* cubic CdF3Na [Pm-3m]: G0W0+BSE median energy of the optical transitions 11.28 eV
* tetragonal Br6K2Pb [I4/m]: DFT (r2SCAN) median energy of the optical transitions 6.081 eV
* orthorhombic Mg4SSe2Te [Fmm2]: DD-r2SCANH median energy of the optical transitions 7.700 eV
* monoclinic O8Se3Te [Pm], uniaxially strained by +2% along [010]: r2SCAN+D3(BJ) median energy of the optical transitions 7.034 eV, energy relative to the unstrained cell 2.044 meV/atom, uniaxial stress, positive in tension 2.523 GPa
* orthorhombic BSe [Fmm2]: HSE06+BSE median energy of the optical transitions 5.872 eV
* tetragonal CO2 [P4_2/mnm], external pressure of 8 GPa: LAK median energy of the optical transitions 10.43 eV
* monoclinic Ca2I2MgO2 [C2/m]: HSE06+BSE median energy of the optical transitions 6.307 eV
* Mg3Al2P4 [C2/c], at 1.5 GPa: mTASK median energy of the optical transitions 6.292 eV
* monoclinic AlBi2IS4 [C2/m], -1% (001) biaxial strain: DFT (PBEsol) median energy of the optical transitions 3.784 eV, energy relative to the unstrained cell 1.380 meV/atom, mean in-plane stress, positive in tension -0.831 GPa
* orthorhombic BH5IN [Cmc2_1]: r2SCAN+rVV10 median energy of the optical transitions 8.294 eV
* rhombohedral O6Sc3Y [R-3]: DFT (r2SCAN) median energy of the optical transitions 8.450 eV
* HfZrTiSnS8 [P2/m]: r2SCAN+rVV10 median energy of the optical transitions 4.069 eV
* orthorhombic Cu2Se4SiZn [Pmn2_1], external pressure of 0.5 GPa: DFT (r2SCAN) median energy of the optical transitions 5.125 eV
* monoclinic H4Si [C2/c]: SCAN median energy of the optical transitions 9.103 eV
* BiSeI [P21/m]: rev-vdW-DF2 median energy of the optical transitions 3.305 eV
* rhombohedral Au3KLiNaP2 [R3m]: DFT (r2SCAN) median energy of the optical transitions 1.978 eV
* tetragonal HfO8Si2Zr [P-42m]: DFT (PBEsol) median energy of the optical transitions 8.748 eV
* trigonal F6GeMg [P-31c]: DFT (PBEsol) median energy of the optical transitions 14.34 eV
* ilmenite-type MgO3Si, -3% (11-20) biaxial strain: DFT (PBEsol) median energy of the optical transitions 13.26 eV, energy relative to the unstrained cell 22.57 meV/atom, mean in-plane stress, positive in tension -13.89 GPa
* LiCu3ZrTe4 [P-43m], +3.6% shear strain between [001] and [110]: LAK median energy of the optical transitions 4.186 eV, energy relative to the unstrained cell 1.796 meV/atom, shear stress 0.594 GPa
* tetragonal AlGa4P5 [I-4m2], external pressure of 1.5 GPa: DFT (PBEsol) median energy of the optical transitions 4.513 eV
* monoclinic Na2Se5 [C2/m], sheared by +2.25% between the [001] and [010] axes: DFT (r2SCAN) median energy of the optical transitions 2.717 eV, energy relative to the unstrained cell 0.150 meV/atom, shear stress 0.087 GPa
* perovskite GeMgO3: DFT (PBEsol) median energy of the optical transitions 10.04 eV
* Cu2CdSiTe4 [Ama2]: B3PW91 median energy of the optical transitions 4.872 eV
* orthorhombic Au2GeS4Sr [I222]: revPBE0 median energy of the optical transitions 6.714 eV
* CaBi2ZrO6 [R3], at 8 GPa: DFT (r2SCAN) median energy of the optical transitions 6.786 eV
* monoclinic InNa4S8ScY2 [C2/m], +3% biaxial (100) strain at constant perpendicular cell length: DFT (PBEsol) median energy of the optical transitions 5.268 eV, energy relative to the unstrained cell 12.78 meV/atom, mean in-plane stress, positive in tension 3.124 GPa
* orthorhombic C2N2O [Cmce]: rVV10 median energy of the optical transitions 8.216 eV
* monoclinic Al4BaCaO8 [Pm], -0.75% (100) biaxial strain: DFT (r2SCAN) median energy of the optical transitions 12.44 eV, energy relative to the unstrained cell 1.281 meV/atom, mean in-plane stress, positive in tension -2.142 GPa
* monoclinic AgNbO3 [C2/m]: DFT (r2SCAN) median energy of the optical transitions 6.743 eV
* cubic Kr [Fm-3m], external pressure of 2 GPa: r2SCAN+D3(BJ) median energy of the optical transitions 13.36 eV
* OII-HfO2, uniaxially strained by +2% along [010]: DFT (PBEsol) median energy of the optical transitions 8.725 eV, energy relative to the unstrained cell 3.314 meV/atom, uniaxial stress, positive in tension 5.617 GPa